DFT results

According to r2SCAN on HSE06 geometries, a Ga vacancy neighboring In at the Ga position (V_Ga–In_Ga) in beta-gallium sesquioxide in C2/m, No. 12 (charge -2, spin 1/2, on the Ga site with 4 O at a mean 1.84 Å and the Ga site with 6 O at a mean 2.00 Å, about Cs symmetry, nucleus: O with 4 Ga at 1.87 to 2.10 Å, 2.72 Å from the atom with the most spin, mean of 2 alike) has an eQV_zz/h at the ¹⁷O nucleus of -2.18 MHz and a N↑ − N↓ in the atom's Voronoi cell of 0.033 electrons. According to r2SCAN+rVV10, the clean m-HfO2(-111) surface with an adsorbed Mg_6 cluster (lowest-energy 3D or upright configuration) has a min. d(Mg–Mg), intracluster of 2.87 Å, a shortest bond length to surface O of 1.93 Å, a m_s of the cluster (Hirshfeld, net) of 0.3 μ_B and a cluster/support interaction energy with the isolated cluster kept at its adsorbed geometry (positive for attraction) of 5.70 eV.